DFT results

Q: What does transition-state theory on r2SCAN+rVV10 give for the reaction GeH4(g) → GeH3* + H* (dissociative adsorption) at two neighbouring rebonded atoms at a step's foot (bare Si and bare Si) on adsorbate-free Si(001)-2×1 with SB steps in the rebonded configuration (4.73 nm² cell) (remark: this method missed its lab check on barriers; other bonds change too; the steps were kept buckled, though a level form with spins is lower in some methods)?
A: The log10 of the surface reaction rate constant in s⁻¹, starting from the adsorbed state, at 400 °C is 10.6, the log10 of the surface reaction rate constant in s⁻¹, starting from the adsorbed state, at 600 °C is 10.9, the log10 of the surface reaction rate constant in s⁻¹, starting from the adsorbed state, at 800 °C is 11.1 and the log10 of the surface reaction rate constant in s⁻¹, starting from the adsorbed state, at 1000 °C is 11.3.